Calculated properties

[PBEsol] hexagonal close-packed Zr, at a pressure of 4 GPa: density of states within about 0.2 eV of the Fermi level = 1.011 states/eV per atom, mean Fermi velocity = 3.485 10⁵ m/s, Drude plasma energy (mean over directions) = 4.366 eV, Drude plasma energy (in the basal plane) = 4.168 eV, Drude plasma energy (along c) = 4.738 eV, resistivity times mean free path, ρλ (mean over directions) = 11.56 10⁻¹⁶ Ω m²
[PBEsol] TaNb in Pm-3m, #221, keeping the TaMo lattice: density of states within about 0.2 eV of the Fermi level = 1.329 states/eV per atom, mean Fermi velocity = 5.846 10⁵ m/s, Drude plasma energy (mean over directions) = 9.932 eV, resistivity times mean free path, ρλ (mean over directions) = 3.720 10⁻¹⁶ Ω m²
[vdW-DF-cx] L12 TiPd3 (remark: doubtful): density of states within about 0.2 eV of the Fermi level = 0.350 states/eV per atom
[r²SCAN] TaMo2N3 in P-62m, #189: density of states within about 0.2 eV of the Fermi level = 0.535 states/eV per atom, shear modulus (Hill average) = 187.1 GPa, Young's modulus (Hill average) = 478.9 GPa, elastic constant C11 = 643.9 GPa, elastic constant C12 = 184.3 GPa, elastic constant C13 = 208.3 GPa